crystal	functional	result
O$_2$ on the oxygen-precovered (111) surface of iridium (3/4 monolayer O)	PET-MAD (a learned potential)	barrier to O$_2$ dissociation 0.19 eV; O$_2$ dissociative chemisorption energy -1.75 eV
oxygen adsorbed on a single atomic layer of platinum over osmium on rhenium (0001) subjected to +2.2% strain	BEEF-vdW (Quantum ESPRESSO, free layers: 2, layers: 4)	adsorption energy of atomic oxygen at 1/4 monolayer coverage -0.827 eV; differential adsorption energy of oxygen on going from 1/4 to 1/2 monolayer -0.336 eV; differential O adsorption energy from 1/2 to 1 ML 0.554 eV; ν(O–surface) at 1/4 ML coverage 421 cm-1